Calculated properties

Task: estimate the PBE result for ferroelectric LiNbO3 (space group R3c).
Answer: bulk modulus 101 GPa
In the lab, it shows a bulk modulus of 115.4 GPa (single crystal, 298 K, constant E, Reuss value from measured single-crystal elastic constants).